First-principles data

freestanding (101)-oriented ZrO2 thin film 4 cation layers thick, cut from the ferroelectric orthorhombic Pca2_1 phase, P ∥ c, 1×2 cell, 1 O²⁻ moved (P− face → P+ face) per 74 Å²
functional: r²SCAN+rVV10
remark: not checked against measurements; it may have no barrier to the lower form; only metastable
energy relative to the most stable structure found for this film: 69 meV per cation